Pt5Cu6Zn (space group Immm), (001) surface, 5.7 Å film by DFT (PBEsol) → work function φ 5.32 eV
Ti4VN4(001) slab (space group I4/m), 6.3 Å thick film by PBEsol+SOC → work function φ 3.07 eV
LaRuIn(10-10) slab (space group P-62m), 12.9 Å thick film by DFT (r2SCAN) → work function φ 2.63 eV
NbPtGe(001) slab (space group Pnma), 3.7 Å thick film by DFT (r2SCAN) → work function φ 4.26 eV
Zn2In3, (100)-oriented film, with a thickness of about 11 Å by optB86b-vdW → work function φ 4.25 eV
Nb2Al3(100) slab (space group C2/m), 10.4 Å thick film by DFT (r2SCAN) → work function φ 4.11 eV
NbMoSe2Te2 (space group Cm), 2D slab, thickness 1 layer by rev-vdW-DF2 (remark: doubtful) → work function φ 5.11 eV
TaAuAg, (110) film, about 8 Å thick, with Cu for the outermost Ag by hybrid DFT (HSE06) → work function φ 4.22 eV
NbV2(10-10) slab (space group P63/mmc), 13.1 Å thick film by HSE12s → work function φ 3.89 eV
Cu5Al(10-10) slab (space group P-62m), 15.3 Å thick film by hybrid DFT (HSE06) → work function φ 4.19 eV
TiW2NbO8, (010) film, about 10 Å thick (on the ordered crystal's own axes) by optPBE-vdW → work function φ 5.12 eV
Li2CdSb, (110)-oriented film, ~7 Å thick, outermost Cd replaced by Mg by DFT (PBEsol) → work function φ 3.80 eV
Nb4V2Mo3(11-20) slab (space group P-3m1), 6.7 Å thick film by DFT (PBEsol) → work function φ 4.70 eV
Hf8Sn(100) slab (space group I4/mmm), 9.5 Å thick film by hybrid DFT (HSE06) → work function φ 3.55 eV
Ta2NbWRu2(100) slab (space group Cmmm), 8.9 Å thick film by hybrid DFT (HSE06) → work function φ 4.68 eV
Nb3Se2 (space group I4/mmm), sheet, 1 layer by rVV10 → work function φ 4.12 eV